When P₂Pd₂Y (I4/mmm) is calculated with DFT (r2SCAN), the electrons per atom (filled shells, Y 4d) is 2.1, the band centre from the Fermi level (filled shells, Y 4d) is -3.43 eV, the electrons per atom (filled shells, Pd 4d) is 9.3, the band centre from the Fermi level (filled shells, Pd 4d) is -3.96 eV, the electrons per atom (filled shells, P 3p) is 3.6 and the band centre from the Fermi level (filled shells, P 3p) is -5.17 eV. When Ag3MgF6 (P21/c) is calculated with DFT (r2SCAN), the electrons per atom (filled shells, Ag 4d) is 9.7, the band centre from the valence band top (filled shells, Ag 4d) is -1.42 eV, the electrons per atom (filled shells, F 2p) is 5.7 and the band centre from the valence band top (filled shells, F 2p) is -3.83 eV. When Bi2SnTe4 (Cmcm) is calculated with r²SCAN+rVV10, the electrons per atom (filled shells, Te 5s) is 1.8, the band centre from the valence band top (filled shells, Te 5s) is -10.66 eV, the electrons per atom (filled shells, Te 5p) is 4.4 and the band centre from the valence band top (filled shells, Te 5p) is -2.11 eV. We ran DFT (r2SCAN) on BaIn7Sn5 (Imm2) and found that its electrons per atom (filled shells, Sn 5s) is 1.6, its band centre from the Fermi level (filled shells, Sn 5s) is -6.62 eV, its electrons per atom (filled shells, Sn 5p) is 2.5 and its band centre from the Fermi level (filled shells, Sn 5p) is -3.06 eV. We ran r²SCAN+rVV10 on Br₂O₁₅S₄ (P1) and found that its electrons per atom (filled shells, S 3p) is 1.4, its band centre from the valence band top (filled shells, S 3p) is -5.92 eV, its electrons per atom (filled shells, Br 4p) is 3.6, its band centre from the valence band top (filled shells, Br 4p) is -3.91 eV, its electrons per atom (filled shells, O 2p) is 4.7 and its band centre from the valence band top (filled shells, O 2p) is -2.82 eV. We ran DFT (r2SCAN) on DyGa₂Pd (Cmcm) and found that its electrons per atom (filled shells, Ga 4p) is 2.2 and its band centre from the Fermi level (filled shells, Ga 4p) is -2.87 eV. We ran DFT (r2SCAN) on GaPt₆Zn (P4/mmm) and found that its electrons per atom (filled shells, Ga 4p) is 2.2 and its band centre from the Fermi level (filled shells, Ga 4p) is -4.97 eV. When LaPRh₃ (I4mm) is calculated with DFT (r2SCAN), the electrons per atom (filled shells, P 3p) is 3.3 and the band centre from the Fermi level (filled shells, P 3p) is -4.96 eV. We ran DFT (r2SCAN) on Hf₃Mn₈V (Cm) and found that its electrons per atom (filled shells, Hf 5d) is 3.3, its band centre from the Fermi level (filled shells, Hf 5d) is -2.08 eV, its electrons per atom (filled shells, V 3d) is 3.8, its band centre from the Fermi level (filled shells, V 3d) is -1.59 eV, its electrons per atom (filled shells, Mn 3d) is 5.7 and its band centre from the Fermi level (filled shells, Mn 3d) is -2.84 eV. When Ba₂HPPd (P2₁/m) is calculated with r²SCAN+rVV10, the electrons per atom (filled shells, H 1s) is 1.4 and the band centre from the valence band top (filled shells, H 1s) is -4.73 eV. When C₁₀H₁₀BrO₅P (P1̄) is calculated with r²SCAN+rVV10, the electrons per atom (filled shells, C 2p) is 2.8, the band centre from the valence band top (filled shells, C 2p) is -4.95 eV, the electrons per atom (filled shells, H 1s) is 0.6, the band centre from the valence band top (filled shells, H 1s) is -6.28 eV, the electrons per atom (filled shells, P 3p) is 1.3 and the band centre from the valence band top (filled shells, P 3p) is -6.55 eV. We ran DFT (r2SCAN) on AgAsGeO₅ (C2/c) and found that its electrons per atom (filled shells, As 4s) is 0.6, its band centre from the valence band top (filled shells, As 4s) is -10.59 eV, its electrons per atom (filled shells, As 4p) is 1.2, its band centre from the valence band top (filled shells, As 4p) is -6.65 eV, its electrons per atom (filled shells, O 2p) is 5.0 and its band centre from the valence band top (filled shells, O 2p) is -4.24 eV. We ran r²SCAN+U on Cu₂Fe₃O₂₄P₆Sn (P1) and found that its electrons per atom (filled shells, Sn 5p) is 0.9, its band centre from the valence band top (filled shells, Sn 5p) is -5.91 eV, its electrons per atom (filled shells, P 3p) is 1.0, its band centre from the valence band top (filled shells, P 3p) is -5.12 eV, its electrons per atom (filled shells, O 2p) is 5.1 and its band centre from the valence band top (filled shells, O 2p) is -2.94 eV. When MnNdSi₂ (Cmcm) is calculated with DFT (r2SCAN), the electrons per atom (filled shells, Nd 5d) is 2.4, the band centre from the Fermi level (filled shells, Nd 5d) is -2.65 eV, the electrons per atom (filled shells, Mn 3d) is 5.7, the band centre from the Fermi level (filled shells, Mn 3d) is -2.67 eV, the electrons per atom (filled shells, Si 3p) is 3.0 and the band centre from the Fermi level (filled shells, Si 3p) is -3.56 eV. When AsBi₂La₄N₂ (C2/m) is calculated with r²SCAN+rVV10, the electrons per atom (filled shells, La 5d) is 1.8, the band centre from the Fermi level (filled shells, La 5d) is -2.30 eV, the electrons per atom (filled shells, La 4f) is 0.2, the band centre from the Fermi level (filled shells, La 4f) is -1.42 eV, the electrons per atom (filled shells, Bi 6s) is 1.7 and the band centre from the Fermi level (filled shells, Bi 6s) is -10.26 eV. We ran DFT (r2SCAN) on C₂KLaO₆ (C2/c) and found that its electrons per atom (filled shells, C 2p) is 1.4, its band centre from the valence band top (filled shells, C 2p) is -5.77 eV, its electrons per atom (filled shells, O 2p) is 4.7 and its band centre from the valence band top (filled shells, O 2p) is -2.92 eV. When HgK₂S₄Ti (I4̄) is calculated with r²SCAN+rVV10, the electrons per atom (filled shells, K 3p) is 6.0, the band centre from the valence band top (filled shells, K 3p) is -13.10 eV, the electrons per atom (filled shells, Hg 5d) is 9.9, the band centre from the valence band top (filled shells, Hg 5d) is -6.26 eV, the electrons per atom (filled shells, Ti 3d) is 2.6 and the band centre from the valence band top (filled shells, Ti 3d) is -2.00 eV. When GaGe₃Pd₄Y₂ (P4̄m2) is calculated with DFT (r2SCAN), the electrons per atom (filled shells, Y 4d) is 2.0, the band centre from the Fermi level (filled shells, Y 4d) is -2.43 eV, the electrons per atom (filled shells, Pd 4d) is 9.2, the band centre from the Fermi level (filled shells, Pd 4d) is -3.80 eV, the electrons per atom (filled shells, Ga 4s) is 1.1 and the band centre from the Fermi level (filled shells, Ga 4s) is -6.89 eV. We ran r²SCAN+U on CaCrCsF₆ (Imma) and found that its electrons per atom (filled shells, Cs 5p) is 6.0, its band centre from the valence band top (filled shells, Cs 5p) is -6.36 eV, its electrons per atom (filled shells, Cr 3d) is 3.8, its band centre from the valence band top (filled shells, Cr 3d) is -2.08 eV, its electrons per atom (filled shells, F 2p) is 5.7 and its band centre from the valence band top (filled shells, F 2p) is -3.28 eV. We ran DFT (r2SCAN) on CsKO₄Tc (P2₁/m) and found that its electrons per atom (filled shells, O 2p) is 4.8 and its band centre from the valence band top (filled shells, O 2p) is -4.76 eV. When Au₃GeSb₂ (I4/mmm) is calculated with DFT (r2SCAN), the electrons per atom (filled shells, Au 5d) is 9.6, the band centre from the Fermi level (filled shells, Au 5d) is -4.81 eV, the electrons per atom (filled shells, Ge 4s) is 1.8, the band centre from the Fermi level (filled shells, Ge 4s) is -7.95 eV, the electrons per atom (filled shells, Ge 4p) is 2.5 and the band centre from the Fermi level (filled shells, Ge 4p) is -3.36 eV. When Pd5Sb2 (P63cm) is calculated with DFT (r2SCAN), the electrons per atom (filled shells, Pd 4d) is 9.4, the band centre from the Fermi level (filled shells, Pd 4d) is -3.07 eV, the electrons per atom (filled shells, Sb 5s) is 1.5, the band centre from the Fermi level (filled shells, Sb 5s) is -10.34 eV, the electrons per atom (filled shells, Sb 5p) is 3.3 and the band centre from the Fermi level (filled shells, Sb 5p) is -4.48 eV. When Fe2Pd8Sn (C2/m) is calculated with DFT (r2SCAN), the electrons per atom (filled shells, Fe 3d) is 6.4, the band centre from the Fermi level (filled shells, Fe 3d) is -3.97 eV, the electrons per atom (filled shells, Pd 4d) is 9.4, the band centre from the Fermi level (filled shells, Pd 4d) is -2.97 eV, the electrons per atom (filled shells, Sn 5s) is 1.4 and the band centre from the Fermi level (filled shells, Sn 5s) is -8.14 eV. We ran r²SCAN+rVV10 on Cs2Cd2SnTe4 (C2/m) and found that its electrons per atom (filled shells, Cs 5p) is 6.0, its band centre from the valence band top (filled shells, Cs 5p) is -9.07 eV, its electrons per atom (filled shells, Cd 4d) is 10, its band centre from the valence band top (filled shells, Cd 4d) is -8.91 eV, its electrons per atom (filled shells, Sn 5s) is 2.0 and its band centre from the valence band top (filled shells, Sn 5s) is -5.60 eV. When Au₅Li (Cmmm) is calculated with DFT (r2SCAN), the electrons per atom (filled shells, Au 5d) is 9.8 and the band centre from the Fermi level (filled shells, Au 5d) is -4.40 eV. When EuAg2SiS4 (I222) is calculated with DFT (r2SCAN), the electrons per atom (filled shells, S 3p) is 4.8 and the band centre from the valence band top (filled shells, S 3p) is -4.46 eV. When B₂Co₄O₂₅S₆ (P1̄) is calculated with r²SCAN+U, the electrons per atom (filled shells, O 2p) is 4.9 and the band centre from the valence band top (filled shells, O 2p) is -3.72 eV. When C₅H₉NO₂ (P2₁2₁2₁) is calculated with r²SCAN+rVV10, the electrons per atom (filled shells, N 2p) is 3.6 and the band centre from the valence band top (filled shells, N 2p) is -6.47 eV. When Cu₂Ga₅Y₄ (P2/m) is calculated with DFT (r2SCAN), the electrons per atom (filled shells, Ga 4p) is 2.2 and the band centre from the Fermi level (filled shells, Ga 4p) is -2.39 eV. We ran r²SCAN+U on SrFePuO6 (P-31c) and found that its electrons per atom (filled shells, O 2p) is 4.7 and its band centre from the valence band top (filled shells, O 2p) is -2.41 eV. When BS₅Sc₆ (C2/m) is calculated with DFT (r2SCAN), the electrons per atom (filled shells, Sc 3d) is 1.9, the band centre from the Fermi level (filled shells, Sc 3d) is -3.43 eV, the electrons per atom (filled shells, B 2p) is 2.8, the band centre from the Fermi level (filled shells, B 2p) is -1.81 eV, the electrons per atom (filled shells, S 3p) is 4.8 and the band centre from the Fermi level (filled shells, S 3p) is -5.26 eV. When ZrVB4 (Pbam) is calculated with DFT (r2SCAN), the electrons per atom (filled shells, Zr 4d) is 2.8, the band centre from the Fermi level (filled shells, Zr 4d) is -3.93 eV, the electrons per atom (filled shells, V 3d) is 3.9, the band centre from the Fermi level (filled shells, V 3d) is -2.76 eV, the electrons per atom (filled shells, B 2p) is 2.6 and the band centre from the Fermi level (filled shells, B 2p) is -5.19 eV.